Crystal & Symmetry & Method & Remark & Mixing energy relative to Pd$_{3}$Sn and La$_{3}$Sn in the Pm$\bar{3}$m structure [meV/atom] \\
\hline
LaPd5Sn2 & I4/mmm & LDA (VWN) & doubtful: it includes the strain energy of another functional's geometry & -14.93 \\